First-principles data

1. amorphous In-Ga oxide (In:Ga = 1:2), Ga atom (neighbours O at 1.83, 1.86, 1.89 and 1.98 Å; H at 2.11 Å; nearest metal Ga at 3.08 Å; 2.11 Å from the defect) at interstitial H (charge 0; as H on metal; nearest metals Ga at 2.1 Å, Ga at 2.5 Å, In at 2.5 Å, Ga at 2.6 Å and Ga at 3.1 Å): r²SCAN (remark: a learned potential made the glass; this method's Ga and In couplings were 30 to 70% too small in two measured radicals; the isotropic part lacks core polarization; this form is never the stable one in HSE06) A_iso(⁶⁹Ga) -130 MHz, gallium-69 principal hyperfine value of least magnitude -122 MHz, principal value of A(⁶⁹Ga) with the second-largest magnitude -134 MHz, largest-magnitude principal value of the ⁶⁹Ga hyperfine tensor -135 MHz